Simulation summary

compound & case & theory & remark & result \\
\hline
wet-etch step in which F⁻, with NH4⁺ present, breaks the Si-Si bond of SiF2-Si on an edge of a ten-atom silicon cluster terminated by H (cluster model of the (100) Si face), in aqueous solution & 3 further explicit waters, etchant at 1 mol/L, its parts already together, associative path & ωB97M-V/SMD//B3LYP-D4 & this method missed its lab check; the change with temperature is unreliable & largest free energy barrier at 80 °C measured from the reactants or any preceding minimum 48.4 kJ mol⁻¹; per-bond log10 TST rate (rate in s⁻¹) for 1 M preassociated etchant at T = 80 °C 5.7 \\
HF-mediated In–N bond scission in the InN model cluster InF2(H2O)-NHIn(OH)2(H2O) in water & 3 further explicit waters, etchant at 1 mol/L, a path on which the metal first binds the new group & ωB97M-V/SMD//B3LYP-D4 & this method missed its lab check; the change with temperature is unreliable; the metal has fewer neighbors than in many solids, so may react far more easily than its film; the metal may hold too few waters; ωB97M-V's barriers on metals are below measured ones; forms with a further bridge, which can be much lower, were left out & largest free energy barrier at 80 °C measured from the reactants or any preceding minimum 78.1 kJ mol⁻¹; log10 of the pseudo-first-order Eyring rate constant per bond in s⁻¹ at 80 °C and 1 mol/L etchant 1.3 \\
F⁻-mediated aqueous Si-O bond scission in Si(CH2CH2CF3)(CH3)2-OSiH3, modelling a silylated oxide or a low-k film & 3 further explicit waters, etchant at 1 mol/L, associative path & ωB97M-V/SMD//B3LYP-D4 & this method missed its lab check; the change with temperature is unreliable & largest free energy barrier at 80 °C measured from the reactants or any preceding minimum 96.8 kJ mol⁻¹; log10 of the pseudo-first-order Eyring rate constant per bond in s⁻¹ at 80 °C and 1 mol/L etchant -1.5 \\
the aqueous cleavage of the Si-O bond of Si(OSi(OH)3)2(OH)-OSi(OH)3 (a cluster model of SiO2) by H3PO4 & 3 further explicit waters, etchant at 1 mol/L, associative path & ωB97M-V/SMD//B3LYP-D4 & this method missed its lab check; the change with temperature is unreliable & largest free energy barrier at 80 °C measured from the reactants or any preceding minimum 81.1 kJ mol⁻¹; log10 of the pseudo-first-order Eyring rate constant per bond in s⁻¹ at 80 °C and 1 mol/L etchant 0.9; largest free energy barrier at 160 °C measured from the reactants or any preceding minimum 102.7 kJ mol⁻¹; log10 of the pseudo-first-order Eyring rate constant per bond in s⁻¹ at 160 °C and 1 mol/L etchant 0.6 \\